Simulation summary

| crystal | symmetry | system | functional | largest lasting moment of a d shell in the paramagnet [μB] | largest instantaneous moment of a d shell [μB] |
|---|---|---|---|---|---|
| CuC2N3 | Cmcm | Pd_{Cu}, sublattice concentration 1/6 | PBEsol+DMFT | 0.629 | 0.907 |